Simulation summary

* Al4InAsSb4(11-20) surface [R3m, No. 160], 4.3 Å film: r²SCAN+D3(BJ)-ATM E_vac − E_VBM 5.4 eV
* Ni6PdCo3(010) surface [P21/m, No. 11], 7.0 Å film: N12 electronic density of states near the Fermi level (within about 0.2 eV) 1.434 states/eV per atom, spin polarization around the Fermi energy -76.36 %, largest on-site spin moment 1.800 μB